DFT results

adsorbate-free Ru (0001) facet, surface Ru atom (bonded to 9 Ru, and to C of the adsorbate; level with the adsorbate-free surface's top heavy atom) beside the adsorbed product of the step Ru(EtCp)2 → Ru(EtCp)* + EtCp*, at a coverage of 0.99/nm² / r²SCAN ΔSCF on r²SCAN+rVV10 geometries (remark: its lab check passed, but had no case like this; the product may have lower forms) / E_B(Ru 3d5/2) (E_F = 0, calibrated to one experimental line): 279.71 eV / E_B(Ru 3d5/2) − E_B(substrate Ru 3d5/2): -0.28 eV / Ru 3d5/2 XPS shift due to initial-state effects, measured from the substrate's own peak: -0.27 eV / final-state component of the Ru 3d5/2 CLS (referenced to the substrate line): -0.01 eV